Relaxed structures from a DFT study of an N dangling bond (backed by two Si) near the interface of Si3N4 on the polar faces of Al0.25Ga0.75N

They can include metastable forms and reference structures, such as a clean host or a free molecule. Learned potentials proposed many of the starting structures, and made any amorphous part.

A reaction's end (Al20Ga55H23N146Si50), relaxed in r2SCAN:
294
Lattice="11.4786 0 0 -0.4415 11.4701 0 -0.3003 -0.2072 23.7841" pbc="T T T"
H 7.272 10.319 0.018
N 10.194 1.203 0.475
N 0.04 6.633 0.542
N 9.171 4.41 0.68
N 6.987 1.983 0.78
N 3.829 2.718 0.835
N 0.746 3.525 0.839
N 6.087 5.029 0.766
N 2.123 8.901 0.836
N 10.56 9.683 0.817
N 4.301 11.083 0.778
N 1.633 0.419 0.942
N 3.099 5.808 0.942
N 8.301 7.373 0.917
N 5.241 8.045 0.906
N 7.465 10.425 1.004
Ga 8.739 2.5 1.241
Ga 10.138 7.86 1.329
Al 9.247 10.97 1.31
Ga 6.534 0.281 1.421
Ga 3.356 0.897 1.436
Al 0.402 1.681 1.353
Ga 5.686 3.191 1.396
Ga 10.948 4.875 1.399
Ga 7.832 5.574 1.444
Al 4.761 6.272 1.446
Ga 1.79 7.052 1.372
Al 0.838 10.19 1.408
Ga 2.576 4.101 1.455
Ga 6.984 8.635 1.54
Ga 3.899 9.333 1.492
N 8.789 2.517 3.249
N 9.226 10.94 3.228
N 0.356 1.757 3.268
N 10.963 4.848 3.31
N 10.101 7.845 3.288
N 0.86 10.078 3.319
N 6.526 0.209 3.368
N 3.489 0.957 3.381
N 5.661 3.323 3.354
N 2.575 4.059 3.402
N 7.824 5.549 3.366
N 4.823 6.331 3.368
N 1.735 7.115 3.368
N 6.946 8.615 3.447
N 3.896 9.322 3.417
Ga 1.683 0.447 3.916
Ga 10.096 1.244 3.938
Ga 6.996 2.016 3.929
Ga 9.2 4.288 3.949
Al 3.041 5.831 3.921
Ga 10.546 9.652 3.926
Ga 3.901 2.756 3.985
Ga 0.803 3.52 3.963
Al 6.086 5.059 3.971
Ga -0.034 6.612 3.988
Ga 8.331 7.345 3.973
Al 5.215 8.08 4.011
Al 2.136 8.858 3.993
Ga 7.454 10.437 3.966
Ga 4.343 11.146 4.031
N 2.999 5.846 5.847
N 1.694 0.462 5.889
N 10.097 1.229 5.891
N 6.988 1.96 5.9
N 3.896 2.752 5.927
N 0.775 3.546 5.918
N 9.252 4.302 5.899
N 6.107 5.045 5.856
N -0.03 6.561 5.939
N 8.335 7.362 5.909
N 5.192 8.132 5.89
N 2.165 8.855 5.894
N 10.536 9.654 5.877
N 7.422 10.457 5.918
N 4.37 11.131 5.982
Al 6.548 0.215 6.53
Ga 8.762 2.501 6.511
Ga 5.67 3.261 6.532
Ga 2.57 4.053 6.52
Al 10.983 4.804 6.519
Ga 7.874 5.559 6.495
Ga 4.775 6.322 6.516
Al 1.722 7.098 6.488
Ga 10.113 7.876 6.528
Ga 6.977 8.646 6.502
Al 3.894 9.368 6.522
Ga 0.832 10.147 6.547
Ga 9.211 10.918 6.54
Ga 3.454 0.965 6.561
Ga 0.385 1.739 6.554
N 6.539 0.218 8.434
N 10.994 4.793 8.415
N 7.829 5.555 8.431
N 1.73 7.098 8.377
N 6.947 8.627 8.447
N 3.924 9.331 8.412
N 3.424 1.002 8.523
N 0.419 1.7 8.525
N 8.759 2.504 8.453
N 5.633 3.286 8.49
N 2.614 4.008 8.481
N 4.83 6.317 8.475
N 10.107 7.913 8.469
N 0.848 10.192 8.519
N 9.213 10.916 8.492
Ga 9.202 4.314 9.027
Al 6.109 5.034 9.05
Ga -0.036 6.607 9.021
Ga 8.317 7.361 9.013
Al 5.224 8.092 9.028
Ga 10.089 1.236 9.107
Ga 6.982 2 9.092
Al 3.901 2.758 9.101
Ga 0.845 3.516 9.126
Ga 3.023 5.816 9.087
Ga 2.156 8.859 9.111
Ga 7.429 10.41 9.084
Ga 4.312 11.136 9.065
Al 1.72 0.454 9.166
Ga 10.561 9.694 9.188
N 6.132 5.003 10.944
N -0.011 6.649 10.941
N 8.346 7.383 10.922
N 5.213 8.089 10.915
N 3.907 2.765 11
N 9.2 4.315 10.95
N 2.968 5.843 11.034
N 7.432 10.413 11.047
N 4.267 11.052 11.006
N 1.69 0.454 11.089
N 10.071 1.296 11.052
N 7.042 1.984 11.064
N 0.822 3.493 11.124
N 2.183 8.809 11.079
N 10.56 9.756 11.208
Ga 10.978 4.871 11.511
Ga 6.467 0.171 11.592
Al 0.355 1.706 11.649
Al 8.79 2.581 11.577
Ga 5.672 3.232 11.633
Ga 7.864 5.622 11.583
Ga 4.786 6.275 11.555
Ga 10.102 7.902 11.601
Ga 6.986 8.597 11.563
Al 3.932 9.271 11.606
Ga 3.477 0.97 11.71
Al 1.674 7.073 11.674
Ga 2.606 4.057 11.774
Ga 9.133 11.027 11.755
Ga 0.946 10.119 11.867
H 0.233 1.497 13.226
H 3.709 1.124 13.287
N 6.097 0.02 13.425
N 8.952 2.947 13.384
N 10.819 5.207 13.432
N 8.087 5.768 13.498
N 5.01 6.115 13.454
N 1.4 7.155 13.546
N 9.996 7.819 13.495
N 6.982 8.281 13.45
N 2.95 4.28 13.646
N 4.061 8.699 13.557
N 5.573 3.151 13.733
N 9.024 -0.001 13.804
N 1.573 9.833 13.816
H 6.544 3.407 13.95
H 0.004 4.536 13.856
Si 9.18 4.571 13.913
Si 8.399 7.415 14.007
Si 5.49 7.623 14.045
H 4.263 9.634 13.952
Si -0.207 6.846 14.115
Si 4.543 4.665 14.207
H 0.468 2.626 14.285
Si 2.385 8.347 14.315
H 9.321 10.971 14.355
Si 5.61 1.352 14.455
Si 6.959 11.191 14.489
Si 8.848 1.725 14.564
N 0.571 3.374 14.985
N 7.267 1.394 15.15
Si 2.178 3.903 15.111
Si 0.89 10.597 15.112
N 1.519 0.797 15.381
N 10.664 10.64 15.538
N 9.304 4.355 15.571
N 3.36 2.733 15.703
N 8.461 7.861 15.715
N 4.655 0.464 15.768
N 10.102 1.838 15.771
N 5.688 7.653 15.759
N 6.585 10.181 15.79
N 4.645 4.848 15.94
N -0.386 6.804 15.87
Si 10.658 3.45 16.021
N 2.805 8.045 16.005
Si -0.105 0.8 16.141
Si 3.016 1.173 16.144
H 9.122 5.131 16.19
N 1.924 5.259 16.234
H 7.307 4.04 16.312
H 6.761 4.538 16.29
Si 7.033 8.592 16.299
Si 4.366 7.927 16.749
Si 4.503 3.351 16.845
Si 9.8 7.59 16.752
N 1.278 10.015 16.754
Si 5.262 10.866 16.779
H 6.385 2.073 16.944
Si 0.485 5.755 17.006
Si 3.404 5.405 17.056
Si -0.371 10.194 17.159
N 4.241 9.575 17.387
N 11.085 4.2 17.475
Si 2.505 9.162 17.457
N 5.646 2.356 17.593
H 6.784 6.105 17.74
N 2.583 1.352 17.792
N 10.291 8.916 17.802
N -0.151 0.312 17.867
N 9.392 6.433 17.942
N 6.843 0.126 18.036
N 4.034 6.705 17.955
N 7.08 8.773 18.013
N 3.457 4.013 18.056
H 2.021 0.616 18.193
N 0.599 6.747 18.446
H 8.737 2.135 18.509
Si 7.922 6.003 18.662
Si 7.363 10.365 18.74
Si 2.651 2.732 18.797
Si 10.056 3.885 18.904
Si 5.897 1.276 19.014
N 9.634 2.205 18.983
N 8.342 4.43 19.19
Si 10.56 6.513 19.228
N 2.101 8.85 19.195
Si 10.354 0.685 19.281
N 8.969 10.673 19.367
Si 10.102 9.298 19.504
Si 6.497 8.127 19.577
Si 4.264 6.279 19.676
N 4.965 -0.063 19.815
N 1.279 3.025 19.829
Si 1.597 7.268 19.799
N 10.916 4.978 19.935
N 3.795 2.308 19.985
N 5.415 4.905 20.015
N 2.555 5.86 20.135
N 7.496 6.868 20.118
N 4.888 7.924 20.127
N 6.387 2.478 20.232
N 9.896 7.771 20.176
N 6.631 9.758 20.178
Si 7.101 4.044 20.292
N 2.131 0.319 20.371
Si 1.71 10.064 20.441
Si 1.112 4.654 20.472
N -0.036 9.889 20.46
Si 4.883 3.374 20.612
Si 3.763 0.746 20.655
Si 4.773 9.738 20.662
Si 1.116 1.596 20.916
N 10.978 0.935 21.003
H -0.395 10.704 20.974
Si 8.692 7.381 21.332
N 0.699 7.371 21.421
H 0.158 8.235 21.379
N 3.13 9.877 21.537
Si 7.255 10.1 21.775
N 8.357 0.29 22.017
N 7.343 4.322 22.033
N 0.766 4.831 22.186
N 9.542 6.034 22.223
N 8.208 8.758 22.182
N 4.064 0.945 22.333
N 4.501 3.651 22.269
N 5.524 10.15 22.265
H 7.553 0.835 22.35
Si 9.799 1.26 22.376
N 1.66 2.298 22.4
N 10.102 3.039 22.38
H 5.469 6.144 22.393
Si -0.167 6.245 22.506
Si 8.952 4.408 22.689
Si 5.76 4.753 22.796
Si 4.043 10.83 22.813
Si 3.416 2.416 22.899
Si 0.363 3.352 22.9
H 1.9 8.673 23.598
H 10.205 9.453 23.576
H 7.943 7.324 23.691
H 4.971 7.897 23.669

A reaction's end (Al20Ga55H23N146Si50), relaxed in r2SCAN:
294
Lattice="11.4786 0 0 -0.4415 11.4701 0 -0.3003 -0.2072 23.7841" pbc="T T T"
H 7.285 10.331 0.024
N 10.193 1.21 0.502
N 0.038 6.641 0.549
N 9.175 4.415 0.692
N 6.992 1.989 0.801
N 3.838 2.722 0.844
N 6.086 5.032 0.775
N 2.124 8.906 0.843
N 10.561 9.691 0.824
N 4.304 11.086 0.782
N 0.75 3.53 0.859
N 8.3 7.378 0.92
N 5.241 8.049 0.912
N 1.636 0.425 0.97
N 3.1 5.811 0.965
N 7.467 10.43 1.013
Ga 8.749 2.502 1.242
Ga 10.137 7.865 1.325
Al 9.248 10.979 1.315
Ga 6.535 0.283 1.423
Ga 3.363 0.902 1.439
Al 0.401 1.687 1.363
Ga 5.689 3.196 1.402
Ga 10.95 4.883 1.403
Ga 7.834 5.578 1.443
Ga 1.786 7.056 1.371
Al 0.838 10.194 1.414
Ga 2.577 4.1 1.459
Al 4.765 6.276 1.45
Ga 6.985 8.64 1.538
Ga 3.9 9.338 1.494
N 9.227 10.943 3.238
N 0.358 1.761 3.284
N 8.791 2.522 3.261
N 10.965 4.854 3.319
N 10.101 7.849 3.292
N 0.86 10.08 3.33
N 6.527 0.211 3.377
N 3.494 0.96 3.392
N 5.662 3.328 3.366
N 2.578 4.06 3.413
N 7.825 5.554 3.37
N 4.827 6.337 3.376
N 1.735 7.12 3.376
N 3.897 9.327 3.424
N 6.947 8.62 3.451
Ga 1.685 0.451 3.913
Ga 10.096 1.247 3.941
Ga 6.999 2.02 3.926
Ga 9.202 4.294 3.948
Al 3.043 5.835 3.916
Ga 10.545 9.654 3.925
Ga 3.904 2.759 3.99
Ga 0.805 3.526 3.963
Al 6.089 5.064 3.972
Ga -0.034 6.617 3.988
Ga 8.332 7.35 3.971
Al 5.217 8.085 4.012
Al 2.138 8.861 3.994
Ga 7.456 10.44 3.965
Ga 4.345 11.149 4.034
N 3.001 5.849 5.849
N 1.698 0.465 5.899
N 10.097 1.231 5.897
N 6.989 1.963 5.905
N 3.897 2.753 5.941
N 0.777 3.551 5.923
N 9.254 4.308 5.902
N 6.108 5.05 5.86
N -0.029 6.566 5.943
N 8.335 7.367 5.912
N 5.193 8.136 5.897
N 2.168 8.858 5.901
N 10.535 9.657 5.881
N 7.423 10.461 5.923
N 4.371 11.135 5.995
Al 6.552 0.22 6.527
Ga 0.385 1.745 6.547
Ga 8.764 2.507 6.505
Ga 5.674 3.267 6.526
Ga 2.57 4.059 6.516
Al 10.984 4.809 6.517
Ga 7.875 5.565 6.492
Ga 4.776 6.325 6.513
Al 1.723 7.1 6.486
Ga 10.113 7.879 6.526
Ga 6.979 8.65 6.503
Al 3.895 9.37 6.523
Ga 0.83 10.146 6.54
Ga 9.211 10.92 6.54
Ga 3.456 0.966 6.563
N 6.543 0.223 8.438
N 8.762 2.51 8.449
N 10.997 4.796 8.415
N 7.829 5.56 8.43
N 1.732 7.102 8.378
N 3.926 9.335 8.421
N 0.417 1.706 8.523
N 5.636 3.293 8.489
N 2.615 4.012 8.485
N 4.831 6.32 8.477
N 10.107 7.915 8.47
N 6.947 8.633 8.451
N 0.844 10.19 8.518
N 9.21 10.916 8.496
N 3.429 1 8.555
Ga 9.203 4.321 9.02
Al 6.113 5.04 9.049
Ga -0.036 6.609 9.018
Ga 8.317 7.365 9.011
Al 5.227 8.091 9.03
Al 1.699 0.45 9.139
Ga 10.086 1.239 9.101
Ga 6.988 2.01 9.083
Al 3.909 2.774 9.084
Ga 0.843 3.522 9.125
Ga 3.025 5.823 9.085
Ga 2.153 8.86 9.109
Ga 7.429 10.413 9.092
Ga 4.334 11.126 9.056
Ga 10.556 9.693 9.188
N 9.201 4.324 10.941
N 6.132 5.005 10.945
N -0.011 6.651 10.937
N 8.344 7.388 10.919
N 5.212 8.09 10.916
N 10.073 1.296 11.041
N 7.052 2 11.05
N 3.918 2.767 11.008
N 2.97 5.845 11.034
N 4.292 11.049 11.042
N 1.678 0.447 11.087
N 0.826 3.495 11.128
N 2.184 8.811 11.077
N 7.419 10.424 11.06
N 10.559 9.759 11.207
Ga 3.469 0.963 11.479
Ga 10.974 4.877 11.517
Ga 6.496 0.209 11.623
Al 8.802 2.59 11.562
Ga 5.698 3.241 11.649
Ga 7.869 5.628 11.587
Ga 4.789 6.275 11.56
Ga 10.099 7.901 11.601
Ga 6.986 8.599 11.568
Al 3.928 9.251 11.617
Al 0.342 1.715 11.651
Al 1.67 7.073 11.672
Ga 2.599 4.072 11.784
Ga 9.13 11.028 11.767
Ga 0.935 10.097 11.882
H 0.233 1.483 13.224
H 3.728 1.19 13.353
N 8.981 2.94 13.365
N 10.811 5.21 13.43
N 6.98 8.267 13.442
N 6.131 0.265 13.476
N 8.085 5.764 13.498
N 5.016 6.113 13.456
N 1.397 7.155 13.538
N 9.993 7.82 13.489
N 2.988 4.267 13.641
N 4.065 8.698 13.555
N 5.517 3.1 13.729
N 9.009 0.007 13.752
N 1.583 9.836 13.805
H 0.001 4.542 13.86
Si 9.177 4.569 13.926
H 6.497 3.163 14.027
Si 8.398 7.415 14.009
Si 5.498 7.619 14.049
H 4.254 9.612 13.996
Si -0.212 6.846 14.118
Si 4.584 4.657 14.21
Si 4.987 1.3 14.257
H 0.485 2.648 14.306
Si 2.383 8.338 14.319
H 9.268 10.945 14.326
Si 9.032 1.717 14.533
Si 6.927 11.324 14.556
N 0.588 3.427 14.963
Si 2.195 3.92 15.099
Si 0.877 10.581 15.108
N 1.513 0.784 15.379
N 7.569 1.375 15.384
N 10.654 10.631 15.524
N 9.287 4.34 15.579
N 4.541 0.382 15.75
N 10.221 1.864 15.748
N 3.379 2.678 15.655
N 8.458 7.875 15.708
N 6.515 10.192 15.74
N 5.686 7.658 15.757
N 4.703 4.802 15.944
N -0.377 6.809 15.864
Si 10.69 3.488 16.047
N 2.81 8.041 15.997
Si -0.08 0.776 16.175
Si 2.953 1.155 16.207
H 9.066 5.093 16.217
N 1.969 5.279 16.212
Si 7.027 8.614 16.284
H 7.799 1.277 16.371
N 1.267 9.989 16.736
Si 4.487 3.321 16.836
Si 9.794 7.577 16.753
Si 4.366 7.921 16.754
Si 5.214 10.836 16.776
H 6.258 2.001 16.91
Si 0.516 5.765 17.007
H 7.849 3.189 17.05
Si 3.442 5.396 17.053
Si -0.387 10.166 17.149
N 4.222 9.557 17.403
N -0.345 4.238 17.481
Si 2.488 9.147 17.465
N 5.544 2.263 17.579
H 8.143 2.78 17.592
H 6.829 6.007 17.722
N 2.496 1.379 17.821
N 10.274 8.902 17.797
N -0.141 0.269 17.866
N 9.397 6.423 17.937
N 6.817 0.115 18.007
N 3.445 3.994 18.03
N 4.058 6.695 17.952
N 7.07 8.795 17.993
H 1.841 0.697 18.184
N 0.618 6.774 18.432
Si 7.943 5.986 18.688
Si 7.372 10.381 18.737
Si 2.646 2.745 18.833
Si 5.892 1.265 19.023
N 9.768 2.234 19.018
Si 10.097 3.828 18.957
Si 10.576 6.506 19.218
N 2.106 8.856 19.2
Si 10.334 0.74 19.273
N 8.415 4.481 19.314
N 8.974 10.681 19.361
Si 10.101 9.304 19.504
Si 6.497 8.148 19.563
Si 4.277 6.285 19.689
N 4.967 -0.073 19.822
Si 1.602 7.275 19.805
N 1.324 3.039 19.895
N 10.969 5 19.941
N 3.835 2.296 19.962
N 5.421 4.911 20.019
N 2.571 5.874 20.141
N 7.491 6.898 20.106
N 4.889 7.938 20.119
N 6.402 2.48 20.216
N 9.906 7.767 20.17
N 6.633 9.773 20.173
Si 7.147 4.021 20.319
N 2.134 0.328 20.388
Si 1.705 10.072 20.446
Si 1.132 4.667 20.498
N -0.034 9.889 20.457
Si 4.903 3.379 20.606
Si 3.766 0.747 20.659
Si 4.773 9.736 20.667
Si 1.108 1.59 20.953
H -0.398 10.717 20.961
N 10.995 0.889 21.078
Si 8.697 7.386 21.321
N 0.709 7.381 21.432
H 0.164 8.243 21.383
N 3.13 9.876 21.545
Si 7.263 10.103 21.773
N 8.362 0.284 22.045
N 7.343 4.306 22.062
N 0.783 4.84 22.215
N 9.542 6.037 22.227
N 8.213 8.759 22.181
N 4.074 0.948 22.338
N 4.508 3.648 22.268
N 5.528 10.145 22.27
H 7.557 0.834 22.365
Si 9.815 1.252 22.38
N 1.669 2.296 22.434
N 10.113 3.042 22.403
H 5.475 6.143 22.402
Si -0.167 6.249 22.502
Si 8.961 4.408 22.695
Si 5.764 4.75 22.801
Si 4.047 10.83 22.812
Si 3.422 2.418 22.905
Si 0.37 3.358 22.915
H 1.898 8.68 23.605
H 10.207 9.464 23.583
H 7.945 7.329 23.691
H 4.971 7.903 23.675

A reaction's end (Al20Ga55H23N146Si50), relaxed in r2SCAN:
294
Lattice="11.4786 0 0 -0.4415 11.4701 0 -0.3003 -0.2072 23.7841" pbc="T T T"
H 7.274 10.322 0.019
N 10.197 1.203 0.48
N 0.042 6.634 0.541
N 9.175 4.409 0.683
N 6.991 1.982 0.783
N 3.835 2.718 0.837
N 0.75 3.524 0.844
N 6.089 5.028 0.769
N 2.126 8.9 0.836
N 10.562 9.684 0.817
N 4.304 11.081 0.78
N 1.636 0.419 0.944
N 3.102 5.807 0.943
N 8.303 7.373 0.917
N 5.243 8.044 0.906
N 7.468 10.425 1.004
Ga 8.742 2.5 1.244
Ga 10.14 7.86 1.328
Al 9.25 10.97 1.312
Ga 6.536 0.28 1.423
Ga 3.36 0.896 1.437
Al 0.405 1.681 1.356
Ga 5.69 3.19 1.399
Ga 10.952 4.875 1.401
Ga 7.835 5.574 1.444
Al 4.764 6.271 1.448
Ga 1.792 7.051 1.371
Al 0.84 10.19 1.408
Ga 2.58 4.1 1.456
Ga 6.987 8.634 1.539
Ga 3.902 9.332 1.493
N 9.228 10.94 3.229
N 0.359 1.757 3.271
N 8.791 2.517 3.252
N 10.966 4.848 3.312
N 10.103 7.845 3.288
N 0.862 10.078 3.319
N 6.528 0.209 3.369
N 3.491 0.957 3.382
N 5.663 3.323 3.356
N 2.577 4.059 3.403
N 7.826 5.549 3.366
N 4.825 6.331 3.369
N 1.737 7.115 3.368
N 6.948 8.615 3.447
N 3.897 9.322 3.418
Ga 1.685 0.447 3.917
Ga 10.098 1.244 3.94
Ga 6.998 2.016 3.93
Ga 9.203 4.289 3.95
Al 3.043 5.832 3.922
Ga 10.548 9.652 3.926
Ga 3.904 2.756 3.986
Ga 0.806 3.52 3.964
Al 6.088 5.059 3.971
Ga -0.032 6.612 3.988
Ga 8.333 7.345 3.972
Al 5.217 8.08 4.011
Al 2.138 8.858 3.993
Ga 7.456 10.436 3.965
Ga 4.345 11.146 4.031
N 3 5.847 5.847
N 1.695 0.462 5.89
N 10.098 1.23 5.892
N 6.989 1.96 5.9
N 3.897 2.753 5.928
N 0.777 3.546 5.919
N 9.254 4.302 5.899
N 6.107 5.045 5.856
N -0.029 6.561 5.939
N 8.337 7.363 5.908
N 5.192 8.132 5.889
N 2.165 8.855 5.895
N 10.538 9.654 5.877
N 7.424 10.458 5.917
N 4.37 11.131 5.983
Al 6.549 0.215 6.528
Ga 8.763 2.501 6.51
Ga 5.671 3.261 6.531
Ga 2.571 4.054 6.521
Al 10.984 4.805 6.519
Ga 7.874 5.56 6.494
Ga 4.775 6.322 6.516
Al 1.723 7.098 6.489
Ga 10.115 7.877 6.528
Ga 6.978 8.645 6.5
Al 3.894 9.368 6.521
Ga 0.833 10.148 6.548
Ga 9.213 10.918 6.539
Ga 3.454 0.966 6.56
Ga 0.387 1.74 6.556
N 6.539 0.217 8.431
N 10.995 4.794 8.414
N 7.828 5.557 8.429
N 1.73 7.1 8.378
N 6.946 8.627 8.444
N 3.924 9.331 8.411
N 3.424 1.004 8.523
N 0.421 1.702 8.527
N 8.759 2.504 8.452
N 5.633 3.286 8.489
N 2.614 4.01 8.481
N 4.829 6.318 8.474
N 10.108 7.914 8.468
N 0.849 10.195 8.521
N 9.215 10.916 8.49
Ga 9.202 4.315 9.023
Al 6.108 5.035 9.047
Ga -0.036 6.608 9.021
Ga 8.317 7.364 9.011
Al 5.224 8.092 9.028
Ga 10.09 1.237 9.106
Ga 6.982 2 9.089
Al 3.901 2.76 9.1
Ga 0.844 3.519 9.128
Ga 3.023 5.818 9.088
Ga 2.156 8.86 9.113
Ga 7.43 10.409 9.079
Ga 4.311 11.136 9.06
Al 1.721 0.456 9.169
Ga 10.562 9.695 9.187
N 9.197 4.317 10.945
N 6.129 5.004 10.941
N -0.014 6.65 10.942
N 8.345 7.386 10.918
N 5.212 8.089 10.916
N 10.071 1.297 11.049
N 3.905 2.768 11
N 2.967 5.845 11.036
N 7.434 10.411 11.039
N 4.264 11.051 10.999
N 1.694 0.459 11.098
N 7.04 1.982 11.061
N 0.821 3.497 11.126
N 2.182 8.81 11.08
N 10.561 9.758 11.206
Ga 10.973 4.873 11.513
Ga 6.468 0.165 11.581
Al 8.789 2.583 11.569
Ga 5.673 3.234 11.63
Ga 7.862 5.625 11.573
Ga 4.785 6.274 11.559
Ga 10.1 7.904 11.6
Ga 6.984 8.598 11.562
Al 3.931 9.271 11.608
Ga 3.485 0.973 11.702
Al 0.353 1.711 11.652
Al 1.671 7.075 11.675
Ga 2.605 4.061 11.779
Ga 9.133 11.027 11.751
Ga 0.945 10.119 11.87
H 0.226 1.509 13.228
H 3.777 1.139 13.289
N 6.084 -0.024 13.407
N 8.946 2.95 13.374
N 10.803 5.21 13.432
N 8.075 5.776 13.485
N 5.006 6.109 13.458
N 1.394 7.157 13.546
N 9.991 7.823 13.494
N 6.976 8.285 13.45
N 4.054 8.694 13.557
N 5.568 3.141 13.719
N 2.949 4.278 13.652
N 9.019 -0.008 13.792
N 1.567 9.836 13.818
H 6.54 3.381 13.947
H -0.014 4.54 13.857
Si 9.159 4.576 13.91
H 4.261 9.63 13.949
Si 8.393 7.417 14.004
Si 5.485 7.62 14.045
Si -0.214 6.846 14.113
Si 4.551 4.653 14.212
H 0.437 2.647 14.287
Si 2.38 8.348 14.316
H 9.317 10.968 14.346
Si 5.572 1.321 14.415
Si 8.832 1.718 14.543
Si 6.949 11.175 14.473
N 0.544 3.391 14.991
N 7.244 1.377 15.107
Si 2.161 3.902 15.11
Si 0.878 10.601 15.111
N 1.503 0.803 15.378
N 10.651 10.645 15.537
N 9.245 4.362 15.57
N 4.635 0.446 15.749
N 3.34 2.732 15.7
N 8.459 7.854 15.714
N 10.08 1.844 15.762
N 5.683 7.654 15.758
N 6.583 10.177 15.786
N -0.385 6.799 15.867
Si 10.617 3.466 16.02
N 4.695 4.822 15.95
N 2.801 8.049 16.007
Si -0.122 0.807 16.138
Si 3.002 1.171 16.144
H 9.048 5.133 16.19
N 1.941 5.259 16.234
Si 7.031 8.589 16.297
Si 4.364 7.929 16.75
Si 4.486 3.334 16.841
Si 9.8 7.584 16.75
N 1.27 10.02 16.752
Si 5.256 10.862 16.77
H 6.286 1.992 16.926
H 8.041 2.65 16.953
Si 0.495 5.755 17.003
Si 3.428 5.397 17.054
Si -0.38 10.198 17.156
H 7.798 3.183 17.402
N 4.236 9.576 17.388
N 11.072 4.203 17.473
Si 2.499 9.166 17.453
N 5.574 2.295 17.589
H 6.822 6.021 17.705
N 2.568 1.348 17.793
N 10.288 8.915 17.799
N -0.162 0.314 17.866
N 9.401 6.432 17.946
N 6.84 0.121 18.031
N 4.047 6.701 17.953
N 7.079 8.769 18.011
N 3.456 4.009 18.058
H 1.986 0.622 18.183
N 0.61 6.753 18.439
H 8.783 2.145 18.546
Si 7.937 5.992 18.667
Si 7.365 10.364 18.738
Si 2.65 2.726 18.8
Si 10.087 3.883 18.933
Si 5.891 1.262 19.017
N 9.669 2.209 19.041
N 8.38 4.442 19.244
Si 10.574 6.516 19.227
N 2.107 8.85 19.194
Si 10.368 0.678 19.301
N 8.972 10.671 19.373
Si 10.104 9.294 19.502
Si 6.498 8.129 19.575
Si 4.272 6.279 19.677
N 4.967 -0.07 19.823
N 1.284 3.022 19.84
Si 1.606 7.269 19.797
N 10.948 4.989 19.94
N 3.798 2.304 19.987
N 5.424 4.905 20.015
N 2.565 5.861 20.138
N 7.495 6.869 20.109
N 4.89 7.925 20.127
N 6.393 2.48 20.216
N 9.9 7.768 20.176
N 6.634 9.758 20.177
Si 7.114 4.041 20.309
N 2.136 0.317 20.377
Si 1.715 10.061 20.442
Si 1.134 4.655 20.482
N -0.031 9.885 20.453
Si 4.888 3.374 20.605
Si 3.766 0.744 20.659
Si 4.775 9.734 20.666
Si 1.124 1.591 20.928
N 10.992 0.917 21.027
H -0.391 10.693 20.98
Si 8.694 7.375 21.328
N 0.706 7.37 21.42
H 0.164 8.233 21.377
N 3.132 9.871 21.542
Si 7.259 10.096 21.775
N 8.364 0.285 22.024
N 7.345 4.315 22.045
N 0.779 4.831 22.195
N 9.546 6.029 22.22
N 8.208 8.75 22.18
N 4.071 0.942 22.337
N 4.508 3.648 22.266
N 5.528 10.145 22.268
H 7.561 0.828 22.365
Si 9.806 1.255 22.384
N 1.669 2.298 22.408
N 10.11 3.037 22.383
H 5.474 6.14 22.395
Si -0.162 6.243 22.504
Si 8.958 4.405 22.693
Si 5.763 4.75 22.801
Si 4.047 10.826 22.815
Si 3.424 2.415 22.901
Si 0.371 3.352 22.905
H 1.903 8.673 23.599
H 10.208 9.453 23.577
H 7.946 7.324 23.69
H 4.972 7.896 23.67
